Simulation summary

Formula; Symmetry; System; Theory; Remark; Result; measured
ordered Co2Si0.5Ge0.5; P21/m, No. 11; -; PBEsol; -; "lattice parameter a 4.880 angstrom; lattice parameter b 3.713 angstrom; unit-cell edge length c 7.063 angstrom; ρ_calc 8.731 g/cc; average nearest-neighbor distance 2.310 angstrom; angle between the a and c axes of the conventional cell 90.24 deg"; -
HfVGe; -; (001) film, about 7 Å thick (on the ordered crystal's own axes), with Ga for the outermost Ge; PBEsol; -; density of electronic states g(E) within roughly 0.2 eV on either side of the Fermi level 0.725 states/eV per atom; -
Al3BP4; P-43m, No. 215; -; PET-OMat-S (machine-learned potential); -; mean atomic volume 18.3 A^3/atom; -
delafossite CuGaO2; R-3m; (11-20) surface, 7.4 Å film; r2SCAN; -; surface energy 1.22 J/m^2; -
TiTaC2; R-3m; neutral Ti vacancy, 28-atom cell; PBEsol; -; "average outward displacement of the defect's nearest neighbors 0.062 angstrom; largest host-atom relaxation distance 0.079 angstrom"; -
B2 cesium bromide(110) slab; -; 18.0 Å thick layer; PBEsol; -; valence band maximum below the vacuum level 5.23 eV; CsBr (Pm-3m): ionisation energy = 7.29 eV (photoelectric threshold)
PbSn3Se4; Pm-3m, No. 221; -; r2SCAN; -; lattice parameter a 6.049 angstrom; -
NiCoGeSi; P4mm, No. 99; -; optB88-vdW; doubtful: it includes the strain energy of another functional's geometry; E_f -0.15 eV per atom; -